First-principles data

At the LAK level, VMo3P4 (Pmm2) (+2% uniaxial strain along [001]) shows a calculated bandgap of 0.00 eV. According to r²SCAN, Cr1 N1 (P63/mmc) (constrained to the MoN lattice) has a net magnetization of 1.50 μB/atom. At the TPSS level, AlBN2 (R3m) shows a volume of 8.3 Å^3/atom. According to rVV10, Ag5 V4 (I4/mmm) has a density of states N(E) averaged over approximately EF ± 0.2 eV of 0.651 states/eV per atom. At the r²SCAN level, Ni2PdIn3 (Cmmm) (at 6 GPa) shows a density of states N(E) averaged over approximately EF ± 0.2 eV of 0.444 states/eV per atom. According to r²SCAN, Br1 Cl1 Cs2 I4 Sn1 (I4mm) (+1.5% biaxial strain parallel to (001)) has a unit-cell parameter a of 8.356 Å, a c-axis length of 11.19 Å, a density ρ of 4.284 g/cm^3, a ⟨dNN⟩ of 3.026 Å, a smallest first-neighbour distance of bromine of 2.648 Å and a longest Br–neighbour distance in the first coordination sphere of 2.648 Å. According to rev-vdW-DF2, As1 B2 N1 (P-6m2) has a lowest ω_opt(Γ) (< 0 if imaginary) of -273.9 cm^-1. According to PBEsol, Co4 Cu1 Ni3 (P-4m2) has a density of states N(E) averaged over approximately EF ± 0.2 eV of 1.111 states/eV per atom, a spin polarisation in the vicinity of the Fermi level of -71.80 % and a largest atomic spin magnetic moment of 1.717 Bohr magnetons. At the HSE06@PBE level, Ge1 Si3 (Pmn21) (+1.5% biaxial strain parallel to (010)) shows a calculated minimum vertical band gap of 1.073 eV. At the PBEsol level, layered perovskite Li2La2Ti3O10 (external pressure of 8 GPa) shows a volume of 10.6 Å^3/atom. According to PBE, SrPbTi2O6 (P4/mmm) (-2% uniaxial strain along [001]) has a unit-cell parameter a of 3.974 Å, a c-axis length of 7.752 Å, a density ρ of 6.601 g/cm^3, a ⟨dNN⟩ of 2.123 Å, a smallest first-neighbour distance of lead of 2.803 Å and a longest Pb–neighbour distance in the first coordination sphere of 2.810 Å. At the GLLB-SC level, MgZnSiO4 (C2/m) (-3% uniaxial strain along [010]) shows an electron band mass of 0.43 m₀.